How well do first-principles methods describe ThIrSi3 (I4mm)?

Band gap: calculated: r2SCAN 0.00 eV; TASK 0.00 eV; r2SCAN+D3(BJ)-ATM+SOC 0.00 eV; HSEsol 0.00 eV; HSE06 0.00 eV; r2SCAN+rVV10 0.00 eV; PBEsol 0.00 eV | expt.: 0 eV (tI10, a metal, no gap)
Superconducting temperature: calculated: r2SCAN, by Allen and Dynes formula 2 K; r2SCAN, by McMillan's formula 1.9 K; PBEsol+SOC, by McMillan's formula 0.95 K; PBEsol+SOC, by Allen and Dynes formula 0.97 K; r2SCAN 1.6 K; PBEsol+SOC 0.78 K | expt.: 1.75 K (tI10)